DFT results

With DFT (r2SCAN), we obtain for AgBC$_4$N$_4$ (space group P$\bar{4}$3m) an average partial charge on silver by Bader partitioning of 0.77 e, an average partial charge on boron by Bader partitioning of 2.14 e, an average partial charge on carbon by Bader partitioning of 0.60 e and an average partial charge on nitrogen by Bader partitioning of -1.32 e.
With DFT (r2SCAN), we obtain for CaMg2AgIn4 (space group R-3m) an average partial charge on calcium by Bader partitioning of 1.31 e, an average partial charge on magnesium by Bader partitioning of 1.40 e, an average partial charge on silver by Bader partitioning of -0.38 e and an average partial charge on indium by Bader partitioning of -0.93 e.
With DFT (r2SCAN), we obtain for Y$_2$RuAg intermetallic (space group P4/mmm) an average partial charge on yttrium by Bader partitioning of 1.56 e, an average partial charge on ruthenium by Bader partitioning of -1.79 e and an average partial charge on silver by Bader partitioning of -1.32 e.
With r²SCAN+rVV10, we obtain for lanthanum ruthenium telluride (La$_3$RuTe$_2$) (space group I4/mmm) an average partial charge on lanthanum by Bader partitioning of 1.43 e, an average partial charge on ruthenium by Bader partitioning of -1.77 e and an average partial charge on tellurium by Bader partitioning of -1.26 e.
Calculations on CrPd$_{12}$In$_3$ intermetallic (space group P4/mmm) with DFT (r2SCAN) yield an average partial charge on chromium by Bader partitioning of 1.04 e, an average partial charge on palladium by Bader partitioning of -0.30 e and an average partial charge on indium by Bader partitioning of 0.85 e.
Calculations on yttrium titanium rhodium boride (Y$_2$TiRh$_5$B$_2$) (space group P4/mbm) with DFT (r2SCAN) yield an average partial charge on yttrium by Bader partitioning of 1.70 e, an average partial charge on titanium by Bader partitioning of 1.46 e, an average partial charge on rhodium by Bader partitioning of -0.89 e and an average partial charge on boron by Bader partitioning of -0.21 e.
Calculations on Cr$_3$CoPd$_{12}$ intermetallic (space group P4/mmm) with DFT (r2SCAN) yield an average partial charge on chromium by Bader partitioning of 1.02 e, an average partial charge on cobalt by Bader partitioning of 0.59 e and an average partial charge on palladium by Bader partitioning of -0.30 e.
With DFT (r2SCAN), we obtain for ruthenium aluminum silicide (Ru$_4$Al$_3$Si) (space group P4/mmm) an average partial charge on ruthenium by Bader partitioning of -1.77 e, an average partial charge on aluminum by Bader partitioning of 2.09 e and an average partial charge on silicon by Bader partitioning of 0.81 e.
With r²SCAN+rVV10, we obtain for Fr2RbTaPo4 (space group I-42m) an average partial charge on francium by Bader partitioning of 0.75 e, an average partial charge on rubidium by Bader partitioning of 0.79 e, an average partial charge on tantalum by Bader partitioning of 1.31 e and an average partial charge on polonium by Bader partitioning of -0.90 e.
Calculations on TiNb$_7$ intermetallic (space group I4/mmm) with DFT (r2SCAN) yield an average partial charge on titanium by Bader partitioning of 0.92 e and an average partial charge on niobium by Bader partitioning of -0.13 e.
With DFT (r2SCAN), we obtain for ordered IrIn$_{0.5}$Ga$_{0.5}$ (space group P4/mmm) an average partial charge on iridium by Bader partitioning of -0.88 e, an average partial charge on indium by Bader partitioning of 0.86 e and an average partial charge on gallium by Bader partitioning of 0.89 e.
Calculations on yttrium carbide (Y$_4$C$_5$) (space group Pbam) with DFT (r2SCAN) yield an average partial charge on yttrium by Bader partitioning of 1.75 e and an average partial charge on carbon by Bader partitioning of -1.40 e.